tantalum nitride [P-62m, #189], C diffusing interstitially, at rest C takes a site of N and pushes that atom out by PBEsol on rescaled r²SCAN geometries (remark: not checked against measurements; the lowest interstitial has a host atom off its site, which may take a high barrier to reach; in the undisturbed crystal it would dissolve less, bind to vacancies much more strongly and perhaps move faster; a lower path may have been missed; reaching this path from the most stable site may cost more) → migration barrier for diffusion along [001] (without zero-point energy) 4.54 eV, migration barrier for diffusion along [001] (with zero-point energy from r2SCAN) 4.54 eV
pentatitanium trisilicide [P6_3/mcm, #193], Cl diffusing interstitially by RPBE on rescaled r²SCAN geometries (remark: not checked against measurements) → migration barrier for diffusion along [001] (without zero-point energy) 2.62 eV, migration barrier for diffusion along [001] (with zero-point energy from r2SCAN) 2.61 eV